The band of the Si-O stretch of OH bonded to Mo and Si (one mode per cell) at the reacting site after the step O-MoOCl3* + H → O-MoOCl2* + HCl (earlier: MoOCl4 binds at O-H and loses Cl as HCl) on hydroxylated α-cristobalite SiO₂(101) (single silanols, 4.9 OH/nm²) (1.6 nm² cell) was studied in rev-vdW-DF2 (remark: not checked against measurements; the product may have lower forms; less sure, as it couples to atoms that were held), where its IIR per cell (E ⊥ surface) equals 25 km/mol.
Within ωB97M-V/SMD//B3LYP-D4, the Si–F bond-breaking reaction in the aqueous acid hydrolysis of Si(OH)₃-F by H₃O⁺ (1 further explicit water, etchant at 1 mol/L, associative path) (remark: this method missed its lab check; with so few waters the separated reactants lie too high, so the etchant seems too reactive) is found to have a reactant complex (RC) electronic energy relative to infinitely separated reactants of -30.6 kJ mol⁻¹, an electronic energy change from the separated reactants to the first transition state (forming the Si-O bond) of 5.8 kJ mol⁻¹, a ΔE_elec of the intermediate (adduct) vs. separated reactants of -4.8 kJ mol⁻¹, a ΔE(TS2, Si–F cleavage + H transfer) vs. separated reactants of 57.9 kJ mol⁻¹ and a ΔE_elec of the product complex vs. separated reactants of 15.5 kJ mol⁻¹.
A C atom (in C4H12HfN2; bonded to 3 H and N; C-N 1.47 Å; one of 3 alike) of the adsorbed product of the step Hf(NMe2)3* → Hf(NMe2)2* + NMe2* (earlier: Hf(NMe2)4 dissociates at its bond to NMe2) on bare wurtzite ZnO(10-10) (coverage 0.75 per nm²) was studied in r2SCAN ΔSCF on r2SCAN+rVV10 geometries (remark: not checked against measurements; bonds had lengthened beforehand, which the equation doesn't show; the product may have lower forms), where its core-level shift of C 1s, referenced to C bonded to 3 H and N in isolated Hf(NMe2)4, mean of 8 such atoms equals -0.26 eV, its ground-state (initial-state) contribution to the C 1s binding-energy shift relative to C bonded to 3 H and N in gaseous Hf(NMe2)4, averaged over 8 such atoms equals 0.83 eV and its final-state relaxation contribution to the C 1s BE shift with respect to C bonded to 3 H and N in the gas-phase tetrakis(dimethylamido)hafnium molecule, averaged over 8 such atoms equals -1.09 eV.
Within rev-vdW-DF2, the band of the antisymmetric Si-Cl stretch of Cl bonded to Hf and Si (mixed with the antisymmetric Hf-O stretch of O bonded to three Hf and Si; one mode per cell) at the reacting site after the step O-H* + Si2Cl6 → O-Si(SiCl3)Cl2* + HCl (SiCl3 = trichlorosilyl) on hydroxylated m-HfO₂(1̄11) with 2.3 terminal and 2.3 bridging OH groups per nm² (1.3 nm² cell) (remark: not checked against measurements; the product may have lower forms) is found to have an IIR per cell (E ⊥ surface) of 1.3 km/mol.
Sb on one Si site 2.7 Å below the Si-terminated hexagonal MoSi₂(101̄1) surface was studied in BEEF-vdW on rescaled rev-vdW-DF2 geometries (remark: the same calculation in rev-vdW-DF2 missed its lab check on pure metals), where its E_form(Sb_Si) with respect to SbH₃(g) − 3/2 H₂(g) and solid Si equals 0.64 eV and its solute segregation energy (zero at the corresponding site 4.5 Å deep, negative where this site is more stable) equals -0.24 eV.
a single oxygen vacancy near the interface between (100)-oriented orthorhombic HfO₂ and the amorphous Al₂O₃ beneath it (0.1 Å into the orthorhombic HfO2 from interface 2, at a site bonded to 1 Al + 2 Hf) was studied in TASK (remark: one site in one model; shallow levels aren't counted; includes a wider rearrangement of the stack), where its lowest-energy charge state with the Fermi level at the valence-band maximum of orthorhombic HfO₂ equals 2 e and its stable charge state (EF at CBM of orthorhombic HfO₂) equals -2 e.
Within LC-ωPBE-D3(BJ)/SMD//B3LYP-D4 with no outer waters, the aqueous equilibrium [Ce(H2O)8]³⁺ + C7H3NO4²⁻ ⇌ [Ce(C7H3NO4)(H2O)6]⁺ + 2 H2O (ligand, in any protonation state: dipicolinate) (remark: the same calculation in ωB97M-V/SMD missed its lab check; the method's mean absolute error on like measurements is 10.4 log units) is found to have a common logarithm of the equilibrium binding constant at 25 °C of 20.0.
Within DD-PBE0 on r2SCAN geometries, interstitial Rh in amorphous ZrSiO₄ (charge +2, Fermi level at mid-gap, mean over cells' lowest sites) (remark: not checked against measurements; a learned potential made the glass) is found to have an E_sol (ref. free Rh atom) of -2.94 eV.